| Formula | Symmetry | System | Functional | Remark | Result |
|---|---|---|---|---|---|
| ZnSe (F-43m) with I on 3.12% of the Se sites (6.9×10²⁰ cm⁻³) | - | periodic array of neutral dopants, at the undoped r2SCAN lattice, no spin-orbit coupling | r2SCAN meta-GGA | not checked against measurements; the sampled k-points may miss some valleys | Fermi level above the conduction band edge 1.152 eV |
| amorphous 4:2:3 indium-gallium-zinc oxide | - | O atom (bonded to 2 In and 2 Zn; 2.62 Å from the defect) at an O vacancy with one H 3.5 Å away (charge -1; as H on metal; the missing O was bonded to 3 In and 1 Zn; the metals nearest to the vacant site are In at 1.9 Å, In at 2.2 Å, In at 2.2 Å, In at 2.4 Å and Zn at 2.9 Å) | HSE06 on r2SCAN geometries | such values missed their lab check; a learned potential made the glass; it may ionize in a larger cell; metals trap two of the electrons, and in HSE06 such forms are almost never as stable as charge +1 | quadrupole coupling C_Q of ¹⁷O 3.15 MHz |
| gas-phase dissociative ionization e⁻ + NbCl4(NHMe) → NbCl4 + NHMe⁺ (rearranged) + 2 e⁻ | - | - | CCSD(T)//ωB97X-D3(BJ) | not checked against measurements; some of this molecule's thresholds have a large triples correction | thermochemical threshold energy at 0 K 8.74 eV |
| SiBr2Cl on Mo3Si(110) with Si termination and an O precoverage of 11.8 per nm² | - | 1.35 nm² cell | optB88-vdW//rev-vdW-DF2 | the same calculation in rev-vdW-DF2 missed its lab check on clean surfaces; the surface itself rearranges; the layer rearranges into a higher form than its reference, and a lower one may exist; the layer has a lower arrangement that the search missed | formation energy (against HCl(g), SiH4(g), HBr(g) and H2(g)) -3.45 eV; change in adsorption energy from the clean surface (positive if weaker) 0.60 eV |
| wurtzite AlN | P63mc | Re on Al's site, net spin 0 μB at charge 0 and 1 μB at charge -1, in a metastable form at charge -1 | HSE06 hybrid DFT | such values missed their lab check | relaxation energy (charge 0, from the geometry of charge -1) 0.77 eV; Huang Rhys factor (charge 0, from the geometry of charge -1) 14; effective phonon energy (charge 0, along the 0/-1 configuration coordinate) 46 meV; relaxation energy (charge -1, from the geometry of charge 0) 0.69 eV; Huang Rhys factor (charge -1, from the geometry of charge 0) 14; effective phonon energy (charge -1, along the 0/-1 configuration coordinate) 41 meV |
| CH3OH* + F* → CH3O* + HF* on Ir(211) (12.8 F/nm² precoverage) | - | 1.09 nm² cell | harmonic transition-state theory on r2SCAN+rVV10//rev-vdW-DF2 | the same calculation in rev-vdW-DF2 missed its lab check on clean surfaces' barriers; the layer rearranges into a higher form than its reference, and a lower one may exist; an adsorbed state may be short-lived | log10 of the backward rate constant in s⁻¹ (300 °C, per site at unit coverages) 9.2 |
| γ-InSe (R3m) with P on 2% of the Se sites (3.4×10²⁰ cm⁻³) | - | bulk layered crystal, periodic array of neutral dopants, site beside 3 In (in its layer's lower half, along z), at the undoped r2SCAN+rVV10 lattice, site symmetry 3m, no spin-orbit coupling | TASK on r2SCAN+rVV10 geometries | the same calculation in HSE06 missed its lab check; another form is close in energy, and other methods may prefer it | rise of the absorption edge 0.366 eV |
| amorphous In-Ga-Zn oxide (In:Ga:Zn = 1:4:1) | - | Ga atom (bonded to 4 O; 2.81 Å from the defect) at an O vacancy holding two H (charge +2; as one H on metal and a hydroxyl; the missing O was bonded to 3 Ga; nearest metals Ga at 1.5 Å, Zn at 2.9 Å, Ga at 3.0 Å, Ga at 3.0 Å and Ga at 3.0 Å) | r2SCAN meta-GGA | such values missed their lab check; a learned potential made the glass; includes a lasting rearrangement of the glass | quadrupole coupling C_Q of ⁷¹Ga 17.3 MHz; field-gradient asymmetry η 0.70 |
| ZrO2 (polar orthorhombic, No. 29) doped with La and Ta on 6.25% and 6.25% of the cation sites respectively | - | clamped to the polar phase's (001) plane at +2% biaxial strain, in its own lowest orientation, one quasi-random Zr28La2Ta2O64 cell | DFT (PBEsol) | not checked against measurements | energy relative to the polar Pca21 film -9.2 meV per formula unit |
| surface reaction CH3OH_ads → CH2OH_ads + H_ads on Ru(10-15) with 8.9 × 10¹⁴ cm⁻² of preadsorbed CO | - | 1.35 nm² cell | optB88-vdW//rev-vdW-DF2 | the same calculation in rev-vdW-DF2 missed its lab check on clean surfaces' barriers; the barrier may be too high, as the path starts above the reactants' lowest state; the layer rearranges into a higher form than its reference, and a lower one may exist; the search may have missed a lower arrangement of the layer; any barrier to entering the layer is left out | energy of the transition state relative to the gas-phase reactant -0.03 eV |
| reaction HI* → H* + I* on Rh(111) precovered with 1.9 acac per nm² | - | 1.57 nm² cell, acac: acetylacetonate | harmonic transition-state theory on RPBE//rev-vdW-DF2 | the saddle is mainly another motion than the bond's breaking; the reactant is unbound in this method, so this means little | log10 of the forward rate constant in s⁻¹ (200 °C) 12.2; log10 of the forward rate constant in s⁻¹ (300 °C) 12.3; log10 of the forward rate constant in s⁻¹ (400 °C) 12.4 |
| amorphous In-Ga-Zn oxide (In:Ga:Zn = 1:3:2) | - | O atom (neighbours Ga at 1.92 Å (which has 4 O), Ga at 1.99 Å (4 O), Ga at 2.07 Å (5 O), Zn at 2.16 Å (4 O)), defect-free, quenched sample 5, 1 eV broadening, energy scale calibrated to ZnO's measured peak | r2SCAN with a full core hole | not checked against measurements; a learned potential made the glass | peak cross-section of the O K-edge absorption (1st of 3 peaks) 1.45 Mb; peak cross-section of the O K-edge absorption (2nd of 3 peaks) 1.12 Mb; peak cross-section of the O K-edge absorption (3rd of 3 peaks) 0.32 Mb |
| 3C-SiC | F-43m | Fe on Si's site, net spin 4 μB at charge 0 and 5 μB at charge -1 | HSE06 hybrid DFT | such values missed their lab check | relaxation energy (charge 0, from the geometry of charge -1) 0.27 eV; Huang Rhys factor (charge 0, from the geometry of charge -1) 3.7; effective phonon energy (charge 0, along the 0/-1 configuration coordinate) 64 meV; relaxation energy (charge -1, from the geometry of charge 0) 0.29 eV; Huang Rhys factor (charge -1, from the geometry of charge 0) 3.8; effective phonon energy (charge -1, along the 0/-1 configuration coordinate) 69 meV |
| OsAl | Pm-3m | unsupported 1.82-nm-thick nanosheet with (111) faces, made, 21 atomic layers, both faces Al-terminated | r2SCAN meta-GGA | not checked against measurements | excess energy over the bulk crystal (0 K, surplus atoms referred to Al metal) 0.206 eV/atom; excess energy per nominal surface area (0 K, surplus atoms referred to Al metal) 2.22 J/m² |
| initially clean buckled-dimer Si(100)-p(2×2) with 13.5 F atoms added per nm² | - | one impact of a neutral 50 eV Ar atom, incident along the normal, on a line that passes 1.99 Å from F 0.9 Å above the top and 1.23 Å from F 0.2 Å below the top, slab at 0 K, depths below the host's highest atom, negative above it | r2SCAN molecular dynamics | one trajectory, not a mean | distance from the projectile to its nearest atom (at 0.8 fs) 3.26 Å; distance from the projectile to its nearest atom (at 5 fs) 2.78 Å; distance from the projectile to its nearest atom (at 9.2 fs) 2.37 Å; distance from the projectile to its nearest atom (at 13.4 fs) 2.11 Å; distance from the projectile to its nearest atom (at 17.8 fs) 1.75 Å; distance from the projectile to its nearest atom (at 21.5 fs) 1.62 Å |
| adsorbed W monomer on N-modified Cu(100) (¼ ML N) | - | - | transition-state theory on RPBE | not checked against measurements; the adatom is metastable, as it's lower once it enters or rearranges the surface; the added element's arrangement is assumed; the prefactor is assumed, and may be tenfold off | rate per path of hopping in the easiest direction (25 °C) 1.2e-19 s⁻¹; rate per path of hopping in the easiest direction (100 °C) 3.5e-13 s⁻¹; rate per path of hopping in the easiest direction (250 °C) 9e-06 s⁻¹; rate per path of hopping in the easiest direction (400 °C) 0.12 s⁻¹ |